First-principles data

## AgCrTiS<sub>4</sub> [No. 24]
r²SCAN shifted to the HSE06 gap results
calculated absorption onset energy minus bandgap: 0.14 eV
energy at which direct absorption first reaches 10 per micrometre: 1.41 eV
optical absorption coefficient for vertical transitions at a wavelength of 589 nm: 26 per μm
photovoltaic efficiency limit of a 0.5 μm film from direct optical transitions: 21.0 %